formula	space group	functional	result
Cr$_{2}$HgBaO$_{8}$	R$\bar{3}$	r2SCAN meta-GGA	closest Cr–O contact distance 1.63 Å; closest Hg–O contact distance 2.34 Å; closest Ba–O contact distance 2.92 Å
ferrous selenate	Pnma	r2SCAN+U	closest Se–O contact distance 1.64 Å; closest Fe–O contact distance 2.02 Å
Rb3Sc2NpTe6	C2/m	r2SCAN+rVV10	closest Sc–Te contact distance 2.97 Å; closest Np–Te contact distance 3.14 Å; closest Rb–Te contact distance 3.53 Å
Tl3MgCd2F9	P-3m1	r2SCAN meta-GGA	closest Mg–F contact distance 2.00 Å; closest Cd–F contact distance 2.22 Å; closest Tl–F contact distance 2.99 Å